Computed values

BiCl2ScSe2 [Cm, no. 8] / HSE06+D3(BJ) / enthalpy of mixing ΔH_mix from the P63mc end members BiSeCl and ScSeCl -30.33 meV per atom